orthorhombic HfTiBN (Cmcm) | r²SCAN | ρ_calc 9.41 g cm⁻³ | E_hull (compound itself excluded from the hull) 9 meV atom⁻¹ | cohesive energy Ec 6.95 eV per atom | total density of states (TDOS) at EF 0.34 per eV per atom
orthorhombic CsAgS (Cmcm) | r2SCAN+rVV10 | ρ_calc 4.71 g cm⁻³ | E_hull (compound itself excluded from the hull) -18 meV atom⁻¹ | cohesive energy Ec 3.15 eV per atom
cadmium(II) telluride | r²SCAN | ρ_calc 5.65 g cm⁻³ | E_hull (compound itself excluded from the hull) -333 meV atom⁻¹ | cohesive energy Ec 2.24 eV per atom; vs lab value: density 5.8569 g/cm³ (sphalerite, 298 K, X-ray density), cohesive energy 96 kcal/mol (four-coordinate structure)
Sr3Cd2 (P4/mbm) | r²SCAN | ρ_calc 4.20 g cm⁻³ | E_hull (compound itself excluded from the hull) 10 meV atom⁻¹ | cohesive energy Ec 1.78 eV per atom | total density of states (TDOS) at EF 0.89 per eV per atom
hexagonal BaCd3In2 (P6/mmm) | GGA-PBE | ρ_calc 6.75 g cm⁻³ | E_hull (compound itself excluded from the hull) 77 meV atom⁻¹ | cohesive energy Ec 1.68 eV per atom | total density of states (TDOS) at EF 0.45 per eV per atom
orthorhombic LiGe (Cmcm) | r²SCAN | ρ_calc 3.88 g cm⁻³ | cohesive energy Ec 2.97 eV per atom | total density of states (TDOS) at EF 0.205 per eV per atom; vs lab value: LiGe (I41/a): density 3.75 g/cm³
orthorhombic RbKSe3 (Cmc21) | r²SCAN | ρ_calc 3.64 g cm⁻³ | E_hull (compound itself excluded from the hull) 12 meV atom⁻¹ | cohesive energy Ec 2.78 eV per atom
tetragonal NaMgHg2 (P4/mmm) | r²SCAN | ρ_calc 8.24 g cm⁻³ | E_hull (compound itself excluded from the hull) 17 meV atom⁻¹ | cohesive energy Ec 1.16 eV per atom | total density of states (TDOS) at EF 0.33 per eV per atom
monoclinic Cs2PbGeBr6 (P21/m) | r2SCAN+rVV10 | ρ_calc 4.59 g cm⁻³ | cohesive energy Ec 3.09 eV per atom
trigonal TiMnCo3Sn (P3m1) | r²SCAN | ρ_calc 8.33 g cm⁻³ | cohesive energy Ec 4.52 eV per atom | total density of states (TDOS) at EF 0.27 per eV per atom
cubic Na2TlPb (Fm-3m) | r²SCAN | ρ_calc 6.99 g cm⁻³ | E_hull (compound itself excluded from the hull) 48 meV atom⁻¹ | cohesive energy Ec 1.93 eV per atom | total density of states (TDOS) at EF 0.58 per eV per atom
tetragonal LuPd2Si2 (I4/mmm) | r²SCAN | ρ_calc 8.93 g cm⁻³ | E_hull (compound itself excluded from the hull) -53 meV atom⁻¹ | cohesive energy Ec 5.28 eV per atom | total density of states (TDOS) at EF 0.42 per eV per atom